Computed values

We ran r2SCAN+rVV10 on single Sb atom on free-standing monolayer 1H-WS$_{2}$ with a V_WS6 vacancy complex (one W and its six S neighbours missing) (at its final position after adsorption) (remark: this method missed its lab check) and found that its vertical distance from the sheet midplane is 0.00 angstrom.
When lone gallium atom on a free-standing one-layer 1H-TaS$_{2}$ membrane with one vacant S column (two S atoms missing) (TS for passing through the sheet) is calculated with rev-vdW-DF2, the vertical distance from the sheet midplane is 0.00 angstrom, the Bader charge of Ga is -0.36 e, the atomic moment of gallium by Hirshfeld analysis is 0.18 μB, the total magnetisation is 0.63 μB, the nearest-neighbour Ga–Ta distance is 2.43 angstrom and the distortion energy of the sheet is 0.95 eV.
We ran r2SCAN+rVV10 on a lone Pd atom on free-standing graphene with a single C vacancy, strained by +4% biaxially (at its final position after adsorption) (remark: this method missed its lab check) and found that its vertical distance from the sheet midplane is 1.01 angstrom.
We ran r2SCAN+rVV10 on lone aluminum adatom on suspended monolayer 1H-WS$_{2}$ with a tungsten monovacancy (at its final position after adsorption) (remark: this method missed its lab check) and found that its vertical distance from the sheet midplane is 0.01 angstrom.
When single Hf adatom on a free-standing pristine GaS monolayer (TS for passing through the sheet) is calculated with r2SCAN+rVV10 (remark: the highest hop lies on one face, not in the crossing), the vertical distance from the sheet midplane is 4.17 angstrom, the Bader charge of Hf is 0.81 e, the atomic moment of hafnium by Hirshfeld analysis is 2.56 μB, the total magnetisation is 4 μB, the nearest-neighbour Hf–S distance is 2.56 angstrom and the distortion energy of the sheet is 0.20 eV.
When one Ca atom on free-standing monolayer 1H-WS2 with one W vacancy (at the transition state for passing through) is calculated with r2SCAN+rVV10, the vertical distance from the sheet midplane is 1.97 angstrom, the Bader charge of Ca is 1.48 e, the atomic moment of calcium by Hirshfeld analysis is 0.00 μB, the total magnetisation is 0 μB, the nearest-neighbour Ca–S distance is 2.47 angstrom and the distortion energy of the sheet is 1.85 eV.
We ran r2SCAN+rVV10 on a single Ir atom on free-standing 1H-MoS$_{2}$ monolayer with a double O_S substitution at one S column (at its final position after adsorption) (remark: this method missed its lab check) and found that its vertical distance from the sheet midplane is 2.60 angstrom.
When single-atom Na on a suspended graphene sheet with a 4N-substituted divacancy rim (TS for passing through the sheet) is calculated with r2SCAN+rVV10, the vertical distance from the sheet midplane is 0.00 angstrom, the Bader charge of Na is 0.84 e, the nearest-neighbour Na–N distance is 2.04 angstrom and the distortion energy of the sheet is 0.50 eV.
We ran r2SCAN+rVV10 on one W atom on free-standing graphene with a single C vacancy, at 6% biaxial tension (where it lands) (remark: this method missed its lab check) and found that its vertical distance from the sheet midplane is 1.00 angstrom.
When one Mg atom on free-standing pristine hexagonal bilayer SiO2 (at the transition state for passing through) is calculated with r2SCAN+rVV10, the vertical distance from the sheet midplane is 1.88 angstrom, the Bader charge of Mg is 0.61 e, the atomic moment of magnesium by Hirshfeld analysis is 0.00 μB, the total magnetisation is 0 μB, the nearest-neighbour Mg–O distance is 2.67 angstrom and the nearest-neighbour Mg–Si distance is 3.08 angstrom.
We ran r2SCAN+rVV10 on one Cr atom on free-standing pristine graphene, at 4% biaxial tension (at the transition state for passing through) and found that its vertical distance from the sheet midplane is 0.02 angstrom, its Bader charge of Cr is 1.29 e, its atomic moment of chromium by Hirshfeld analysis is 1.70 μB, its total magnetisation is 2 μB, its nearest-neighbour Cr–C distance is 1.85 angstrom and its distortion energy of the sheet is 10.73 eV.
When Fe/1H-WSe$_{2}$ free-standing monolayer with a four-Se vacancy cluster made of two adjacent empty columns (one Fe atom) (at its final position after adsorption) is calculated with r2SCAN+rVV10 (remark: this method missed its lab check), the vertical distance from the sheet midplane is 1.64 angstrom.